BLYP gives ilmenite nickel(II) titanate (R-3) (remark: not the ground state) a largest on-site spin moment of 1.512 Bohr magnetons. In the lab, it shows an ordered moment of 2.25 μB (ilmenite, for Ni).